Ag-In compound Ag5In in No. 155, point defect Ga_In, site fraction 1/4
functional: r2SCAN
average DOS within approximately ±0.4 eV of the Fermi level: 0.253 states/eV per atom

LaVO4 in I41/a, (001) surface, 11.9 Å film
functional: PBEsol
electron affinity (EA): 3.88 eV

strontium lanthanum silver selenide (SrLaAgSe3) in No. 63, point defect H_i^0, 36-atom simulation cell
functional: r2SCAN
largest host-atom relaxation distance: 0.099 angstrom

BiSF in No. 62, 2D form, 1-layer
functional: vdW-DF2
electron affinity (EA): 4.28 eV

Mn-Ag-Al compound Mn2AgAl3 in No. 123, (101) surface plane, 10.7-Å-thick slab
functional: LDA
remark: doubtful: it includes the strain energy of another functional's geometry
specific surface energy: 2.05 J/m^2

calcium platinum phosphide (Ca2PtP) in No. 38, (010) surface plane, 4.3-Å-thick slab
functional: r2SCAN
specific surface energy: 0.84 J/m^2

GaIr8Nb2Y4Si5 in No. 35, distant dopant pair
functional: PBEsol
average DOS within approximately ±0.4 eV of the Fermi level: 0.559 states/eV per atom
E_int of the pair (< 0 for attraction): 0.060 eV

Sn2GeSe3 in No. 156
functional: HSE06
E_f: -0.31 eV atom⁻¹

Ta-Nb-Ir compound TaNb5Ir2 in No. 115, point defect Vac_Nb^0 (site 1 of 2), 32-atom simulation cell
functional: r²SCAN+SOC
average DOS within approximately ±0.4 eV of the Fermi level: 0.669 states/eV per atom

Ga2In2P3As in No. 8, (010) surface plane, 8.1-Å-thick slab
functional: PBEsol
electron affinity (EA): 3.81 eV

iron silicide (FeSi) in No. 221, (110) surface plane, 9.7-Å-thick slab
functional: rMS-RPBEl
average DOS within approximately ±0.2 eV of the Fermi level: 0.345 states/eV per atom

rubidium potassium fluoride (Rb4KF5) in No. 71
functional: HSE06
calculated largest gap near EF: 7.598 eV
calculated occupied-unoccupied gap: 7.598 eV

HfZr2PtAu2Al3 in Amm2
functional: MGGAC
average DOS within approximately ±0.4 eV of the Fermi level: 0.374 states/eV per atom

Hf3NbAl2C2 in P3m1, (11-20) surface, 6.4 Å film
functional: r2SCAN
average DOS within approximately ±0.2 eV of the Fermi level: 0.534 states/eV per atom

barium cobalt silicide (BaCo2Si2) in No. 139, (100) surface plane, 7.8-Å-thick slab
functional: r2SCAN
average DOS within approximately ±0.2 eV of the Fermi level: 0.921 states/eV per atom

double perovskite CaBa2TeO6, (110) surface plane, 11.8-Å-thick slab
functional: HISS+SOC
calculated direct band gap: 4.515 eV